crystal	space group	system	expt.	method	remark	total magnetic moment per atom [μB per atom]
cubic CoNiZnGe (110)	F-43m	6.0 Å thick film	-	PBEsol	doubtful	0.0
FePtCu2	I-4m2	(100) surface, 7.4 Å film	-	HSE03	-	0.9
tetragonal PuSbTe (100)	P4/nmm	8.5 Å thick film	-	PBEsol	-	1.7
monoclinic Mg2RuIrZn2	Pm	-	-	SOGGA	-	0.1
Cu3Au-type MnNi3	-	-	saturation moment per atom 1.1 μB (Cu3Au type, 0 K, ordered state)	PBEsol+SOC	-	1.2
RhNiCu2	R-3m	(11-20) surface, 7.7 Å film	-	r2SCAN	-	0.2
Mn4CuO8	C2/m	-	-	PBEsol	-	0.8
rhombohedral Ru2IrCo4	R3m	-	-	PBEsol	-	0.8
hexagonal Sc3Zr3MnSb2	P-62m	-	-	r2SCAN	-	0.2
MnNi3Zn2	P-3m1	(10-10) surface, 3.5 Å film	-	HSE12	-	1.0
rhombohedral Cr2C (11-20)	R-3m	6.9 Å thick film	-	r2SCAN	-	0.5
monoclinic Pd7Ni5 (100)	C2/m	10.9 Å thick film	-	SOGGA	-	0.5
monoclinic Fe2Pt2Pd5	C2/m	-	-	vdW-DF	-	0.9
tetragonal Cr2Rh3Zn (110)	P4/mmm	8.5 Å thick film	-	r2SCAN	-	1.0
trigonal LaVN2 (10-10)	P3121	6.4 Å thick film	-	HSE12s	-	0.4
monoclinic MnFeCo5	P2/m	-	-	r2SCAN	-	2.2